## β-gallia (#12), Te substituting for O (Te(O)), on the O site with 3 Ga neighbours at a mean 1.91 Å, net spin 0 μB at charge +6 and 1 μB at charge +5, in a metastable form at charge +6
DFT-HSE06 results
remark: it has rearranged away from the named sites; the same atoms are lower as another defect; one charge is never the lowest (negative U); an unsure charge correction; the host also self-traps holes; such barriers missed their lab check, and real ones can be far lower
classical capture barrier from the configuration-coordinate curves (hole capture at charge +5): 0.02 eV
Marcus capture barrier (hole capture at charge +5): 0.01 eV

## diamond-cubic germanium (#227), Ge vacancy (Vac(Ge)), net spin 1 μB at charge -1 and 2 μB at charge -2, in a metastable form at charge -1
DFT-HSE06 results
remark: the spin is unsure; less sure for a partly filled level; depends on the cell's size; from an extrapolated curve; such barriers missed their lab check, and real ones can be far lower
classical capture barrier from the configuration-coordinate curves (hole capture at charge -2): 1.37 eV

## m-hafnium dioxide, Cu substituting for Hf (Cu(Hf)), net spin 2 μB at charge +1 and 1 μB at charge 0
DD-r²SCAN results
remark: the same atoms are lower as another defect; the spin is unsure; the host also self-traps holes; from an extrapolated curve; such barriers missed their lab check, and real ones can be far lower
classical capture barrier from the configuration-coordinate curves (hole capture at charge 0): 0.01 eV
Marcus capture barrier (hole capture at charge 0): 0.01 eV

## C (Fd-3m), Os on C's site, net spin 1 μB at charge +1 and 0 μB at charge 0
DD-r²SCAN results
remark: from an extrapolated curve; such barriers missed their lab check, and real ones can be far lower
classical capture barrier from the configuration-coordinate curves (hole capture at charge 0): 1.48 eV

## zinc-blende GaAs (F-43m), Pt on Ga's site, net spin 2 μB at charge +1 and 3 μB at charge 0
DD-r²SCAN results
remark: the spin is unsure; such barriers missed their lab check, and real ones can be far lower
classical capture barrier from the configuration-coordinate curves (electron capture at charge +1): 2.20 eV
Marcus capture barrier (hole capture at charge 0): 0.07 eV

## 4H-SiC (P63mc), interstitial Ag, net spin 0 μB at charge +1 and 1 μB at charge 0
DD-r²SCAN results
remark: one charge is never the lowest (negative U); one vibration describes it poorly; from an extrapolated curve; such barriers missed their lab check, and real ones can be far lower
classical capture barrier from the configuration-coordinate curves (electron capture at charge +1): 0.15 eV
Marcus capture barrier (electron capture at charge +1): 0.01 eV
Marcus capture barrier (hole capture at charge 0): 0.34 eV

## diamond cubic elemental silicon (#227), interstitial Ca atom (Caᵢ), net spin 1 μB at charge +1 and 2 μB at charge 0
DD-r²SCAN results
remark: the spin is unsure; depends on the cell's size; from an extrapolated curve; such barriers missed their lab check, and real ones can be far lower
classical capture barrier from the configuration-coordinate curves (electron capture at charge +1): 0.11 eV

## β-trisilicon tetranitride (#176), Si antisite on the N site (Si(N)), on the N site with 3 Si neighbours at a mean 1.73 Å, net spin 1 μB at charge +2 and 0 μB at charge +1
DD-r²SCAN results
remark: such barriers missed their lab check, and real ones can be far lower
classical capture barrier from the configuration-coordinate curves (hole capture at charge +1): 0.00 eV
Marcus capture barrier (hole capture at charge +1): 0.00 eV

## alpha-quartz silicon dioxide, O vacancy defect (Vac(O)), net spin 0 μB at charge 0 and 1 μB at charge -1
DFT-r2SCAN results
remark: the same atoms are lower as another defect; one charge would lose its carrier to a band; from an extrapolated curve; such barriers missed their lab check, and real ones can be far lower
classical capture barrier from the configuration-coordinate curves (electron capture at charge 0): 0.55 eV
Marcus capture barrier (electron capture at charge 0): 0.54 eV

## monoclinic ZrO2 (P21/c), interstitial F, net spin 2 μB at charge +1 and 1 μB at charge 0, in a metastable form at charge 0
HISS results
remark: the same atoms are lower as another defect; from an extrapolated curve; such barriers missed their lab check, and real ones can be far lower
classical capture barrier from the configuration-coordinate curves (electron capture at charge +1): 1.57 eV
Marcus capture barrier (electron capture at charge +1): 1.66 eV

## bixbyite indium sesquioxide (#206), Al substituting for In (Al(In)), on the In site with 6 O neighbours at a mean 2.19 Å, net spin 1 μB at charge +1 and 0 μB at charge 0, in a metastable form at charge 0
HISS results
remark: the carrier changes its orbital on the way; such barriers missed their lab check, and real ones can be far lower
classical capture barrier from the configuration-coordinate curves (electron capture at charge +1): 0.13 eV
Marcus capture barrier (electron capture at charge +1): 0.22 eV

## wurtzite aluminium nitride, Al vacancy defect (Vac(Al)), net spin 1 μB at charge -2 and 0 μB at charge -3, in a metastable form at charge -2
DFT-r2SCAN results
remark: such barriers missed their lab check, and real ones can be far lower
classical capture barrier from the configuration-coordinate curves (electron capture at charge -2): 1.10 eV
Marcus capture barrier (electron capture at charge -2): 1.80 eV

## corundum (aluminium oxide), Os substituting for Al (Os(Al)), net spin 1 μB at charge -2 and 0 μB at charge -3
DFT-HSE06 results
remark: one charge is never the lowest (negative U); the carrier changes its orbital on the way; one vibration describes it poorly; such barriers missed their lab check, and real ones can be far lower
classical capture barrier from the configuration-coordinate curves (electron capture at charge -2): 0.83 eV

## zinc-blende ZnS (F-43m), Sn on Zn's site, net spin 1 μB at charge +1 and 0 μB at charge 0
DFT-HSE06 results
remark: such barriers missed their lab check, and real ones can be far lower
classical capture barrier from the configuration-coordinate curves (electron capture at charge +1): 0.88 eV
Marcus capture barrier (electron capture at charge +1): 0.34 eV
classical capture barrier from the configuration-coordinate curves (hole capture at charge 0): 0.78 eV
Marcus capture barrier (hole capture at charge 0): 0.59 eV

## zinc-blende GeSi (#216), Ta substituting for Si (Ta(Si)), an ordered alloy, net spin 1 μB at charge 0 and 2 μB at charge -1
DFT-HSE06 results
remark: such barriers missed their lab check, and real ones can be far lower
classical capture barrier from the configuration-coordinate curves (electron capture at charge 0): 1.51 eV
Marcus capture barrier (electron capture at charge 0): 1.47 eV

## HfZrO4 (Pc), Mg on Hf's site, net spin 1 μB at charge +1 and 0 μB at charge 0, in a metastable form at charge 0
DFT-HSE06 results
remark: the same atoms are lower as another defect; the host also self-traps holes; from an extrapolated curve; such barriers missed their lab check, and real ones can be far lower
classical capture barrier from the configuration-coordinate curves (hole capture at charge 0): 0.05 eV
Marcus capture barrier (hole capture at charge 0): 0.06 eV

## wurtzite gallium(III) nitride, As substituting for Ga (As(Ga)), net spin 0 μB at charge +2 and 1 μB at charge +1
HISS results
remark: one charge is never the lowest (negative U); from an extrapolated curve; such barriers missed their lab check, and real ones can be far lower
classical capture barrier from the configuration-coordinate curves (electron capture at charge +2): 0.16 eV
Marcus capture barrier (electron capture at charge +2): 0.18 eV
Marcus capture barrier (hole capture at charge +1): 0.54 eV